monoclinic PtZrHfSe6 (#8); r²SCAN+rVV10; hole eff. mass (directional harmonic avg.): 0.487 m₀; Hill-averaged shear modulus GH: 20.88 GPa; E_VRH: 52.07 GPa; Poisson's ratio (Voigt–Reuss–Hill average): 0.247
tetragonal bismuth titanate (#139); PBEsol; median energy of optical transitions: 5.350 eV
hexagonal GaNbZrC (#187); PET-OMat-S (machine-learned potential); Hill-averaged shear modulus GH: 86.12 GPa; E_VRH: 214.4 GPa; elastic stiffness coefficient c11: 253.0 GPa; elastic stiffness coefficient c12: 80.13 GPa; elastic stiffness coefficient c13: 91.11 GPa; elastic stiffness coefficient c33: 229.2 GPa
K4Li2AlGaP4 (I222); MS2; theoretical minimum direct energy gap: 2.270 eV
Pd3Cd (P63/mmc); r2SCAN; density: 11.26 g/cm^3; average nearest-neighbour interatomic distance: 2.803 Å; unit cell dimension a: 5.635 Å; lattice constant c: 4.629 Å; average distance from the Cd site to its 12 nearest neighbors: 2.827 Å
triclinic CdZnZr4N (#2); MACE-MPA-0 (machine-learned potential); volume per atom: 18.6 Å³/atom
cubic Pd3Ru (#221); WC; density of states N(E) averaged over approximately EF ± 0.2 eV: 1.528 states/eV per atom; Hill-averaged shear modulus GH: 97.39 GPa; E_VRH: 257.2 GPa; elastic stiffness coefficient c11: 319.9 GPa; elastic stiffness coefficient c12: 198.6 GPa; elastic stiffness coefficient c44: 133.7 GPa
TiNbSb (I4mm); PBEsol; bulk modulus K: 150 GPa